MACE-MPA-0 (machine-learned potential) run on YTiNO2 in I212121 finished: bulk modulus = 189 GPa
DFT-HSE06 run on Zr₂CO in R-3m, no. 166 finished: c13 = 129.1 GPa, c33 = 338.1 GPa, c44 = 127.9 GPa, Poisson's ratio (Voigt–Reuss–Hill average) = 0.260, longitudinal acoustic velocity (polycrystalline average) = 7.325 km s⁻¹, vt (polycrystal) = 4.172 km s⁻¹
DD-RSH-CAM run on titanium platinum gallium antimonide Ti₂Pt₂GaSb in I-42d, no. 122 finished: calculated electronic band gap = 1.16 eV
DFT-r2SCAN run on KSbS2 in C2/c, -0.75% uniaxial strain along [010] finished: atomic volume = 29.7 Å^3/atom
AM05 run on perovskite lanthanum indate, -2.25% uniaxial strain along [100] finished: elastic strain energy = 3.512 meV per atom, uniaxial normal stress (compression negative) = -3.396 GPa
DFT-r2SCAN run on strontium tin telluride SrSn₂Te₃ in P-3m1, no. 164 finished: lowest ω_opt(Γ) (< 0 if imaginary) = 25.53 cm⁻¹, lattice thermal conductivity (κxx + κyy + κzz)/3 at 300 K = 0.835 W/(m·K), basal-plane (⊥ c) lattice thermal conductivity at T = 300 K = 0.860 W/(m·K), c-axis phonon thermal conductivity κph at T = 300 K = 0.784 W/(m·K), isotropic average of the lattice thermal conductivity tensor at 300 K in the absence of isotopic disorder = 0.837 W/(m·K)
r2SCAN+D3(BJ) run on selenium trioxide in P2₁/c, no. 14 finished: lowest ω_opt(Γ) (< 0 if imaginary) = 45.08 cm⁻¹
DFT-HSE06 run on ordered AlAs₀.₅Sb₀.₅ in P-4m2, no. 115 finished: bulk modulus = 65 GPa
r2SCAN+D4 run on barium sulfate in Cmcm, no. 63 (remark: doubtful: it includes the strain energy of another functional's geometry) finished: E_form = -2.46 eV atom⁻¹ [experiment: BaSO4 (Pnma): formation enthalpy = -2.5448 eV/atom (298 K)]
SOGGA run on intermetallic TiZr₂ in P6/mmm, no. 191 finished: lowest ω_opt(Γ) (< 0 if imaginary) = 83.14 cm⁻¹
DFT-r2SCAN run on indium gallium aluminum nitride InGaAl₃N₅ in R3m, no. 160, +1.5% biaxial strain in the (0001) plane finished: strain component in the direction normal to (0001) = -0.611 %
DD-r2SCANH run on Cs₂Na₂ZrS₃Se in P1, no. 1 finished: calculated electronic band gap = 5.29 eV
HISS run on BaHfSb₂O₈ in C2/m, no. 12 finished: calculated lowest direct band-gap energy E_dir = 5.352 eV
DFT (LDA) run on ordered Ta₀.₆Nb₀.₄ in R-3m, no. 166, on the lattice of Ta3Mo2 finished: DOS near EF (about ±0.2 eV) = 1.228 states/eV per atom
MACE-MPA-0 (machine-learned potential) run on KCsAl2Si2 in P4mm finished: G_Hill = 11.16 GPa, polycrystalline Young's modulus (Hill) = 27.38 GPa, c11 = 50.19 GPa, c12 = 11.90 GPa, c13 = 11.61 GPa, c33 = 13.14 GPa
DFT-PBEsol run on magnesium cadmium tin sulfide MgCdSnS₃ in P3m1, no. 156 finished: lowest ω_opt(Γ) (< 0 if imaginary) = 67.31 cm⁻¹